[GGA-PBEsol] Co3NSe (Fd-3m): net magnetic moment μ = 0.00 μB/atom
[r²SCAN] trigonal F6 Mn1 Na1 Ti1 (P312): ΔHf = -3.24 eV/atom
[r²SCAN] YOI (P4/nmm): r2SCAN-calculated ε_inf = 4.46
[HSE06+D3] NCl3 (Cmc21): calculated minimum direct band gap = 3.30 eV, D_calc = 2.01 g/cm^3 [expt.: NCl3 (Pnma): density 2.05 g/cm³ (single crystal, measured density)]